HSE06 on r²SCAN geometries gives an O atom (bonded to 1 Ga and 2 Zn; 2.78 Å from the defect) at interstitial H (charge -1; as H on metal; nearest metals Ga at 1.6 Å, Ga at 2.0 Å, In at 2.6 Å, Zn at 3.5 Å and Zn at 3.5 Å) in a-InGaZnO4 cooled at a rate of 270 × 10¹² K/s (remark: such values missed their lab check; a learned potential made the glass; usually not the lowest form at this charge) a C_Q (e²qQ/h) of ¹⁷O of 5.42 MHz.